Computed values

Calculations on AlPt₂Y(112̄0) (space group P6₃/mmc, No. 194) (d_slab = 10.8 Å) with MACE-MPA-0 (machine-learned potential) yield a surface formation energy of 1.30 J/m².
Calculations on a (110) slab of Au₄MnY (~8 Å thick, outermost Au replaced by Ag) with PBEsol+DMFT yield a largest paramagnetic-state d-shell local moment at long times of 3.910 Bohr magnetons and a largest instantaneous d-electron local moment of 3.988 Bohr magnetons.
Calculations on neutral antisite Y on the Mg sublattice in La₂MgOY (space group P4/mmm, No. 123) (40 atoms per supercell) with r2SCAN yield a mean outward displacement of first-shell atoms from the defect site of 0.004 Å and a maximum displacement of a host atom from its unrelaxed position of 0.039 Å.
Calculations on a Pt-for-Pd substitution (site 1 of 2) in InPd₂ (space group Pnma, No. 62) (1 out of 16) with PBEsol yield a substitutional energy of 0.16 eV.